With GGA-PBEsol, we obtain for cubic Ge3C5 in P-43m (at the lattice parameters of Si3C5) a mean NN distance of 1.703 Å and a mean distance between the germanium site and the 4 closest atoms of 1.901 Å.
Calculations on monoclinic ordered MgSi0.5Ge0.5O3 in Cm (+1.12% [010]/[100] shear strain) with GGA-PBEsol yield a mean NN distance of 1.816 Å, a minimum first-shell distance around Si of 1.634 Å and a maximum distance from Si to its first-shell neighbors of 1.634 Å.
Calculations on brownmillerite barium indium oxide (uniaxially strained by +1.5% along [001], zero transverse strain) with GGA-PBE yield a mean NN distance of 2.248 Å, a minimum first-shell distance around Ba of 2.682 Å and a maximum distance from Ba to its first-shell neighbors of 2.923 Å.
With GGA-PBEsol, we obtain for Mg2STe in P3m1 (+2% biaxial strain in the (11-20) plane, other dimensions held) a mean NN distance of 2.562 Å, a minimum first-shell distance around Te of 2.742 Å and a maximum distance from Te to its first-shell neighbors of 2.836 Å.
Calculations on orthorhombic GeTi2O6 in C222 (at the lattice parameters of GeHf2O6) with GGA-PBE yield a mean NN distance of 1.861 Å and a mean distance between the titanium site and the 4 closest atoms of 1.893 Å.
Calculations on gamma-germanium(IV) nitride in Fd-3m (+2% biaxial strain parallel to (111), zero out-of-plane strain) with DFT-LDA yield a mean NN distance of 1.940 Å, a minimum first-shell distance around Ge of 1.899 Å and a maximum distance from Ge to its first-shell neighbors of 2.008 Å.
With GGA-PBEsol, we obtain for WP2 in C2/m (+3% uniaxial strain along [010], other dimensions held) a mean NN distance of 2.393 Å, a minimum first-shell distance around P of 2.203 Å and a maximum distance from P to its first-shell neighbors of 2.766 Å.
With PBE+D3(BJ), we obtain for Sb2Se2Te in R3m (on the lattice of Ga2Se2Te) a mean NN distance of 2.804 Å and a mean distance between the antimony site and the 6 closest atoms of 2.826 Å.
Calculations on V3B4 in Immm (+2% biaxial strain in the (010) plane, other dimensions held) with r2SCAN meta-GGA yield a mean NN distance of 1.981 Å, a minimum first-shell distance around B of 1.758 Å and a maximum distance from B to its first-shell neighbors of 1.787 Å.
With PBE+D3(BJ), we obtain for trigonal TiSnSe4 in P-3m1 (+1.5% biaxial strain parallel to (0001), zero out-of-plane strain) a mean NN distance of 2.650 Å, a minimum first-shell distance around Sn of 2.701 Å and a maximum distance from Sn to its first-shell neighbors of 2.701 Å.
With GGA-PBEsol, we obtain for monoclinic Ir2Co5Ni in C2/m (uniaxially strained by +1.6% along [100], zero transverse strain) a mean NN distance of 2.522 Å, a minimum first-shell distance around Ir of 2.525 Å and a maximum distance from Ir to its first-shell neighbors of 2.567 Å.
Calculations on TiNbMo2 in Imm2 (+1.6% uniaxial strain along [100], other dimensions held) with r2SCAN meta-GGA yield a mean NN distance of 2.723 Å, a minimum first-shell distance around Ti of 2.755 Å and a maximum distance from Ti to its first-shell neighbors of 3.239 Å.
Calculations on monoclinic Ag7CuNi4Sn4 in Pm (+2% biaxial strain parallel to (010), zero out-of-plane strain) with GGA-PBE yield a mean NN distance of 2.710 Å, a minimum first-shell distance around Ag of 2.717 Å and a maximum distance from Ag to its first-shell neighbors of 3.276 Å.
Calculations on rhombohedral ordered Ga0.5Al1.5O3 in R3 (+4.5% [1-100]/[11-20] shear strain) with GGA-PBE yield a mean NN distance of 1.875 Å, a minimum first-shell distance around Ga of 1.911 Å and a maximum distance from Ga to its first-shell neighbors of 2.142 Å.
Calculations on In2GeSiO7 in Cm (+1.5% biaxial strain in the (100) plane, other dimensions held) with GGA-PBE yield a mean NN distance of 1.786 Å, a minimum first-shell distance around In of 2.140 Å and a maximum distance from In to its first-shell neighbors of 2.310 Å.
With r2SCAN meta-GGA, we obtain for a sheet of SnO (stannous oxide) (+1.5% uniaxial strain along the shortest lattice vector) a mean NN distance of 2.217 Å, a thickness between the outermost atoms of 2.353 Å, a minimum first-shell distance around O of 2.217 Å, a maximum distance from O to its first-shell neighbors of 2.234 Å and an in-plane transverse strain of -1.480 %.
Calculations on monoclinic ordered Sb2S1.5Se1.5 in P2/m (at the lattice parameters of In4S3Se3) with r2SCAN+D3(BJ) yield a mean NN distance of 2.690 Å and a mean distance between the antimony site and the 6 closest atoms of 2.793 Å.
With r2SCAN meta-GGA, we obtain for CuZr in Cm (+1% biaxial strain in the (001) plane, other dimensions held) a mean NN distance of 2.650 Å, a minimum first-shell distance around Zr of 2.672 Å and a maximum distance from Zr to its first-shell neighbors of 3.372 Å.
Calculations on orthorhombic BaCu3O4 in Cmmm (+3.6% [100]/[001] shear strain) with DFT-LDA yield a mean NN distance of 2.001 Å, a minimum first-shell distance around Cu of 1.887 Å and a maximum distance from Cu to its first-shell neighbors of 1.926 Å.
With r2SCAN meta-GGA, we obtain for monoclinic ordered NbW0.75Mo0.25 in Pm (-4.5% biaxial strain parallel to (001), zero out-of-plane strain) a mean NN distance of 2.672 Å, a minimum first-shell distance around W of 2.672 Å and a maximum distance from W to its first-shell neighbors of 2.804 Å.
Calculations on TlGaSeTe in R3m (+1.2% shear strain between [1-100] and [0001]) with PBE+D3(BJ) yield a mean NN distance of 2.658 Å, a minimum first-shell distance around Ga of 2.571 Å and a maximum distance from Ga to its first-shell neighbors of 2.631 Å.
With GGA-PBE, we obtain for trigonal AgCuCl2 in P3m1 (+2.4% biaxial strain parallel to (0001), zero out-of-plane strain) a mean NN distance of 2.428 Å, a minimum first-shell distance around Cl of 2.337 Å and a maximum distance from Cl to its first-shell neighbors of 2.599 Å.
Calculations on tetragonal CdScAlTe4 in I-4 (at the lattice parameters of CdAlGaTe4) with GGA-PBEsol yield a mean NN distance of 2.668 Å and a mean distance between the scandium site and the 4 closest atoms of 2.772 Å.
With GGA-PBE, we obtain for monoclinic Ti3VO8 in Cm (+1% biaxial strain parallel to (001), zero out-of-plane strain) a mean NN distance of 1.891 Å, a minimum first-shell distance around Ti of 1.850 Å and a maximum distance from Ti to its first-shell neighbors of 2.161 Å.